amorphous InGaZnO4, O atom (bonded to 1 In and 2 Ga; 2.91 Å from the defect) at an O vacancy (charge +2; the missing O was bonded to 2 In and 1 Ga; nearest metals In at 2.3 Å, Ga at 2.9 Å, In at 3.0 Å, Ga at 3.7 Å and Ga at 3.8 Å) | DFT (r2SCAN) (remark: not checked against measurements; a learned potential made the glass; without the cell's charged background, about 0.2 eV higher per unit of positive charge; with the core hole its sign may differ) | initial-state contribution to the O 1s binding energy shift from the average over O atoms in the defect-free film 0.14 eV | initial-state oxygen 1s core-electron binding energy minus that of the same atom without the defect 0.14 eV
amorphous In-Ga-Zn oxide (In:Ga:Zn = 2:1:1), O atom (neighbours Zn at 2.05 Å (which has 4 O), In at 2.08 Å (5 O), In at 2.20 Å (5 O), In at 2.36 Å (6 O); 2.45 Å from the defect) at interstitial H (charge 0; as H on metal; nearest metals Zn at 1.7 Å, In at 2.1 Å, Zn at 2.6 Å, In at 2.8 Å and In at 3.0 Å) | LAK on r2SCAN geometries (remark: a learned potential made the glass; the structure isn't a minimum in HSE06; this form is never the stable one in HSE06) | isotropic ¹⁷O hyperfine constant a_iso -39.6 MHz | ¹⁷O hyperfine tensor eigenvalue closest to zero -14.7 MHz | intermediate-magnitude principal value of the ¹⁷O hyperfine tensor -14.9 MHz | ¹⁷O hyperfine tensor eigenvalue of greatest magnitude -89.1 MHz